According to r2SCAN+rVV10, a single Cu adatom on Ta(110) with Si in a quarter of its top layer (remark: not checked against measurements; probably depends on the cell's size; the added element's arrangement is assumed) has an activation energy for adatom exchange with a surface atom of 0.614 eV. At the RPBE level, a single W adatom on the Mo(110) surface whose outermost layer is one-quarter Sb (remark: not checked against measurements; the adatom is metastable, as it's lower once it enters or rearranges the surface; it may sink or react before it hops; the adatom is partly embedded, or the surface buckles under it; the added element's arrangement is assumed) shows an activation energy for adatom exchange with a surface atom of 0.298 eV.